Simulation summary

Q: What does r²SCAN+rVV10 with HSE06 band edges give for a Ru atom occupying a Mg lattice site in Mg3CdTe4 in P-43m (alloy with ordered site occupancies)?
A: The ZPL for capture of a valence-band hole (initial charge state -1) is 1.80 eV, the relaxation energy for hole capture in charge state -1 is 0.16 eV and the PL FWHM (300 K, hole capture, initial charge -1) is 0.21 eV.

Task: estimate the hybrid DFT (HSE06) result for interstitial Ni in InAl3P4 in P-43m (an ordered alloy) (remark: a lower state may be missing; this method missed its lab check on levels).
Answer: zero-phonon transition energy for electron capture by the q = +1 defect 1.23 eV, Franck-Condon shift dFC for capture of an electron by a center of charge +1 0.18 eV, average phonon energy for electron capture in charge state +1 37 meV, lower limit of the Huang-Rhys parameter for electron capture at q = +1 4.9, classical energy barrier to non-radiative electron capture by the defect in charge state +1 1.52 eV and PL peak position for radiative electron capture by the +1 charge state 1.05 eV

Q: What does r²SCAN with HSE06 band edges give for Pt at an interstitial site in MgZn7Se8 in F-43m (alloy with ordered site occupancies) (remark: a lower state may be missing)?
A: The zero-phonon transition energy for electron capture by the q = +1 defect is 1.78 eV, the Franck-Condon shift dFC for capture of an electron by a center of charge +1 is 0.21 eV, the average phonon energy for electron capture in charge state +1 is 26 meV, the lower limit of the Huang-Rhys parameter for electron capture at q = +1 is 8.1, the classical energy barrier to non-radiative electron capture by the defect in charge state +1 is 2.89 eV and the photoluminescence linewidth at 300 K for recombination of a conduction-band electron with the defect in charge state +1 is 0.26 eV.